Crystal; Method; Remark; Result
the gas-phase ligand exchange MoO2I2 + SiCl4 → MoO2ClI + SiCl3I; ωB97M-V//ωB97X-D3(BJ); not checked against measurements; "ΔH of reaction at 298 K 20.0 kJ mol⁻¹; reaction Gibbs free energy (T = 100 °C, p = 1 bar) 12.5 kJ mol⁻¹; reaction Gibbs free energy (T = 200 °C, p = 1 bar) 10.5 kJ mol⁻¹; reaction Gibbs free energy (T = 300 °C, p = 1 bar) 8.5 kJ mol⁻¹; reaction Gibbs free energy (T = 400 °C, p = 1 bar) 6.5 kJ mol⁻¹"
metathesis reaction RuOF4 + Al(C2H5)3 → RuO(C2H5)F3 + Al(C2H5)2F in the gas phase; CCSD(T)//ωB97X-D3(BJ); not checked against measurements; ΔH of reaction at 298 K -283.9 kJ mol⁻¹